Computed values

formula & symmetry & system & method & remark & result \\
\hline
SrMg$_{2}$P$_{2}$ & I4/mmm, tetragonal & - & LAK & - & heat of formation -0.96 eV atom⁻¹ \\
Na$_{3}$Al$_{3}$Sb$_{4}$ & I$\bar{4}$3d, cubic & - & DFT-HSE06 & - & calculated band gap 0.98 eV \\
Sc3TaOs2Cu & I4mm & - & DFT-r2SCAN & - & net spin moment 0.00 Bohr magnetons per atom \\
CsPt2Se3 & R-3m & - & DFT-PBE & - & V/N 30.0 Å3/atom \\
CePtGe & Pnma & - & DFT-r2SCAN & - & maximum local magnetic moment 0.80 Bohr magnetons; μ$_{0M}$ 0.00 T; absolute spin polarisation at the Fermi level 0.0 %; FM stabilisation energy against the most favourable competing order -8 meV per magnetic atom \\
Rb2LiCeF6 & Fm-3m & - & r2SCAN+U & the magnetic order is undecided & maximum local magnetic moment 0.93 Bohr magnetons; μ$_{0M}$ 0.07 T; FM stabilisation energy against the most favourable competing order 0.0 meV per magnetic atom \\
Ti$_{7}$AlH$_{2}$ & P4/mmm, tetragonal & - & DFT-r2SCAN & - & calculated density 4.37 g/cc; energy above the lowest-energy combination of other phases 37 meV/atom; cohesive energy 4.35 eV atom⁻¹; electronic density of states at the Fermi level N(E$_{F}$) 0.77 per eV per atom \\
Gd$_{3}$GaS$_{6}$ & Pnnm, orthorhombic & - & DFT-PBE & - & V/N 21.7 Å3/atom \\
Na$_{2}$TiAs$_{2}$ & Ibam, orthorhombic & - & DFT-PBE & - & calculated band gap 0.25 eV \\
Tl2BaHfTe4 & I-42m & - & r2SCAN+rVV10 & - & calculated density 7.07 g/cc; cohesive energy 3.90 eV atom⁻¹ \\
CaVHO$_{2}$ & P4/mmm, tetragonal & element: V & PBEsol+U+V & - & average U value from linear response theory 5.95 eV; mean extended Hubbard parameter V for metal–ligand pairs (linear response) 1.45 eV; d-projected weight at the valence-band maximum (VBM) within PBEsol+U+V 24 % \\
K$_{4}$Li$_{3}$As$_{7}$Te$_{7}$O$_{42}$ & P312, trigonal & - & r2SCAN+rVV10 & - & heat of formation -1.45 eV atom⁻¹ \\